{"formula": "CuSiPS", "sg": "R3m", "xc": "RPA@r²SCAN", "energy of formation [eV per atom]": -0.5}